First-principles data

hydroxyl-covered monoclinic HfO₂(-111) with OH densities of 2.3 nm⁻² (terminal) and 2.3 nm⁻² (bridging), Si atom (bonded to 4 Cl, and to O of the surface) of intact adsorbed SiCl4, coverage 0.76 × 10¹⁴ cm⁻² / HSE06 ΔSCF on r²SCAN+rVV10 geometries (remark: its lab check passed, but had no case like this; at best metastable, as a reacted form is lower) / Si 2p3/2 XPS peak position on a binding-energy scale zeroed at the adsorbate-free surface's vacuum level and calibrated with one measured line 108.98 eV
bare (111) face of copper, inhibitor layer of butyltrihydroxysilane (bound by Si(nBu)(OH)3 → SiC4H11O3* + ½ H2), 1.48 nm² surface unit cell / optB88-vdW//r²SCAN+rVV10 (remark: r2SCAN+rVV10 missed its lab check on layers' densities and losses) / stepwise reaction energy per added molecule for a coverage increase from 0 to 0.7 molecules/nm² -0.90 eV / stepwise reaction energy per added molecule for a coverage increase from 0.7 to 1.3 molecules/nm² -1.32 eV / stepwise reaction energy per added molecule for a coverage increase from 1.3 to 2 molecules/nm² -1.51 eV / stepwise reaction energy per added molecule for a coverage increase from 2 to 2.7 molecules/nm² -1.19 eV / stepwise reaction energy per added molecule for a coverage increase from 2.7 to 3.4 molecules/nm² -1.65 eV / stepwise reaction energy per added molecule for a coverage increase from 3.4 to 4 molecules/nm² -1.37 eV
gas-phase reaction Ni(acac)2 + H2 → NiH(acac) + Hacac, acac: acetylacetonato / transition-state theory on CCSD(T)//PBE0-D3(BJ) (remark: not checked against measurements; the saddle lies below the separated products; a ground state's spin is unsure; the program warned about an electronic state; the products need a change of spin; oxidative addition wasn't searched) / log10(k′/s⁻¹), with k′ the pseudo-first-order rate constant at 100 Pa co-reactant and 200 °C -9.0 / log10(k′/s⁻¹), with k′ the pseudo-first-order rate constant at 100 Pa co-reactant and 300 °C -6.6 / log10(k′/s⁻¹), with k′ the pseudo-first-order rate constant at 100 Pa co-reactant and 400 °C -5.0
amorphous InGaZnO₄ with a low mass density of 5.24 g cm⁻³, Zn atom (bonded to 3 O; 3.51 Å from the defect) at an O vacancy (charge 0; the missing O was bonded to 2 Ga and 1 Zn; nearest metals Ga at 1.6 Å, Ga at 1.7 Å, Zn at 2.6 Å, Ga at 3.3 Å and Zn at 3.5 Å) / r2SCAN (remark: not checked against measurements; a learned potential made the glass; with the core hole its sign may differ) / Zn 1s BE shift (initial state only) vs. mean Zn BE of the defect-free film 0.64 eV / ΔEB(Zn 1s, initial state) with respect to the same site in the defect-free cell -0.15 eV
the gas-phase dissociative electron attachment e⁻ + HfF2(NH3) → HfF(NH3)⁻ + F / CCSD(T)//ωB97X-D3(BJ) (remark: not checked against measurements; the spin-orbit correction may lower a closed shell slightly too much; a ground state's spin is unsure) / Eth (thermochemical, 0 K) 6.60 eV
clean TiN(100), HfCl4 adsorbed on a full inhibitor layer of bis(dimethylamino)dimethylsilane (bound by SiMe2(NMe2)2 → SiC4H12N* + C2H6N*; 1.1 per nm²), 1.78 nm² surface unit cell / transition-state theory on r²SCAN+rVV10 (remark: not checked against measurements; its electronic state is in doubt; with estimated vibrations) / Arrhenius activation energy Ea,des for desorption of the intact molecule, T = 250 °C 2.94 eV / log10 of the pre-exponential for desorption of the adsorbed molecule without reaction, in s⁻¹, at 250 °C 18.0 / log10(k_des/s⁻¹) for molecular desorption at 150 °C -17.1 / log10(k_des/s⁻¹) for molecular desorption at 250 °C -10.3 / log10(k_des/s⁻¹) for molecular desorption at 350 °C -5.8
reactant complex of the gas-phase ligand exchange CuI + SiH3N(CH3)2 → Cu(N(CH3)2) + SiH3I, spin singlet / ωB97X-D3(BJ) / ΔS(298 K, 1 bar) relative to separated reactants -160.1 J/(mol K) / q_Hirshfeld (first reactant fragment) -0.21 e
H adsorbed on clean Pd(111), coverage 1.3 nm⁻², reaction 1/2 H2(g) → H(surface), surface unit cell of 0.79 nm² / RPBE//r²SCAN+rVV10 (remark: r2SCAN+rVV10 missed its lab check; its electronic state is in doubt; r2SCAN+rVV10's magnetism here may be an artefact) / ΔEr averaged over coverage from 0 to this value -0.34 eV
O⁻ + HfH₂⁺ ion-pair channel of gas-phase Hf(O)H₂ under electron impact / CCSD(T)//ωB97X-D3(BJ) (remark: not checked against measurements) / Eth (thermochemical, 0 K) 13.60 eV
single Au atom adsorbed on Al(111) / r²SCAN+rVV10 / nearest-neighbour distance to Al at the saddle point for the most facile hop 2.43 Å / transition-state height above the clean surface's topmost atom, for the lowest-barrier hop 1.74 Å / abs(μ_spin) on the adatom (Hirshfeld, easiest-hop saddle) 0.00 μ_B
antipolar orthorhombic (Pbca) Hf0.5Zr0.5O2 with Yb on 12.5% of the cation sites and compensating vacancies on 3.12% of the O sites, stress-free, one quasi-random Hf14Zr14Yb4O62 cell / r²SCAN+rVV10 / effective number of nearest neighbors of O 3.4 / average bond length lav of O 2.142 Å
zinc-blende GaAs, Moᵢ center / HSE06 (remark: a lower state may be missing; spin-orbit coupling matters here, and is left out; less sure for a partly filled d or f shell; this method missed its lab check) / transition level ε(+/2+) measured from the VBM 0.36 eV / transition level ε(+/2+) measured down from the CBM 1.00 eV / transition level ε(0/+) measured from the VBM 0.83 eV / transition level ε(0/+) measured down from the CBM 0.53 eV
decomposition of the OH adsorbate to H and O adatoms on mixed Ni/Si-terminated NiSi(111) / optB88-vdW//rev-vdW-DF2 (remark: the same calculation in rev-vdW-DF2 missed its lab check) / forward activation barrier from the adsorbed reactant 0.99 eV
CH⁺ + NH + 2e⁻ fragmentation channel of gas-phase HCNH under electron impact, parent molecule: iminomethyl radical / r²SCAN-D4//ωB97X-D3(BJ) (remark: not checked against measurements) / Eth (thermochemical, 0 K) 18.08 eV
an extra Mg atom in hydrogenated amorphous silicon, with 10% H, charge 0, mean over cells' lowest sites / r²SCAN+rVV10 on r²SCAN geometries (remark: not checked against measurements; a learned potential made the glass) / solution energy relative to bulk Mg -0.56 eV / dissolution energy with respect to a free Mg atom -2.37 eV
gas-phase reaction Li(nacnac) → Li + nacnac, nacnac: N,N'-dimethyl-2,4-pentanediiminato / a collision-limit estimate on ωB97M(2)//PBE0-D3(BJ) (remark: not checked against measurements) / maximum possible log10 k∞ at 200 °C, k∞ in s⁻¹ -25.6 / maximum possible log10 k∞ at 300 °C, k∞ in s⁻¹ -18.1 / maximum possible log10 k∞ at 400 °C, k∞ in s⁻¹ -12.8